{"formula": "InAl3PAs3", "sg": "Pmm2", "case": "-2% uniaxial strain along [010]", "xc": "DD-r2SCANH", "calculated band gap [eV]": 1.99}
{"formula": "NbNiAl2", "sg": "Pmmn, orthorhombic", "case": "on the lattice of NbNiCu2", "xc": "HSEsol", "calculated band gap [eV]": 0.00}
{"formula": "LaPdHgGa2", "sg": "F222", "xc": "hybrid DFT (HSE06)", "calculated band gap [eV]": 0.00}
{"formula": "D019 WCo3", "sg": "P63/mmc", "case": "-3% biaxial strain in the (0001) plane", "xc": "hybrid DFT (HSE06)", "calculated band gap [eV]": 0.00}
{"formula": "La2IrTe", "sg": "R-3m, rhombohedral", "xc": "DFT (PBEsol)", "calculated band gap [eV]": 0.00}
{"formula": "AlTe (aluminium monotelluride)", "sg": "R-3m, rhombohedral", "case": "+1.5% biaxial strain in the (0001) plane, other dimensions held", "xc": "HSE06+D3(BJ)", "calculated band gap [eV]": 1.62}
{"formula": "Sn3Ge2Si7", "sg": "Cm, monoclinic", "xc": "hybrid DFT (HSE06)", "calculated band gap [eV]": 0.33}
{"formula": "ordered Sn0.25Si0.25Ge0.5", "sg": "P3m1, trigonal", "case": "at 4.5 GPa", "xc": "MS2", "calculated band gap [eV]": 0.00}
{"formula": "Al4AsSb3", "sg": "P-4m2", "case": "-1% uniaxial strain along [100]", "xc": "DFT (r2SCAN)", "calculated band gap [eV]": 1.18}
{"formula": "Li2SnGeS4", "sg": "I-42m, tetragonal", "xc": "DFT (PBEsol)", "calculated band gap [eV]": 1.69}
{"formula": "Cu2B2STeSe2", "sg": "C2, monoclinic", "xc": "DFT-LDA", "calculated band gap [eV]": 1.00}
{"formula": "LaPtNiAl", "sg": "R3m, rhombohedral", "xc": "DFT (r2SCAN)", "calculated band gap [eV]": 0.00}
{"formula": "Cd5HgSe6", "sg": "P3m1, trigonal", "xc": "SOGGA11-X", "calculated band gap [eV]": 2.72}
{"formula": "Li2LaYTe4", "sg": "P2/m, monoclinic", "xc": "HISS", "calculated band gap [eV]": 1.88}
{"formula": "HfZrSnSe6", "sg": "P312, trigonal", "case": "-1.5% biaxial strain in the (0001) plane, other dimensions held", "xc": "rVV10", "calculated band gap [eV]": 0.00}
{"formula": "ordered ZrTe0.5Se0.5", "sg": "Imma, orthorhombic", "xc": "HISS", "calculated band gap [eV]": 0.00}